## monoclinic HfO2 [P21/c], interstitial Mo, net spin 1 μB at charge +3 and 2 μB at charge +2, in a metastable form at charge +3
r²SCAN results
remark: such values missed their lab check
emission FWHM at 0 K for electron capture in charge state +3: 0.51 eV